Computed values

Within DFT (LDA), SiC (I4/mmm) (under +2% of biaxial strain in the (001) plane) (remark: doubtful) is found to have a DOS within ~0.4 eV of E_F of 0.131 states/eV per atom. Within DFT-PBEsol, the (11-20) face of PdPtSbSn (#156) (film thickness 6.2 Å) is found to have a DOS within ~0.2 eV of E_F of 0.474 states/eV per atom. Within DFT (LDA), the (11-20) face of indium gallium antimonide InGa3Sb4 (#160) (film thickness 6.7 Å) is found to have a calculated minimum direct band gap of 0.417 eV. As measured, bulk Ga0.75In0.25Sb (alloy, F-43m) has a band gap of 0.5 eV (polycrystal, 300 K, electrical and optical). Within DFT-PBE, a neutral Sc vacancy defect (VSc) (site 1 of 3) in yttrium scandium nitride YSc5N6 (#12) (24-atom supercell, referenced to the pure elements) is found to have a defect formation energy of 9.00 eV.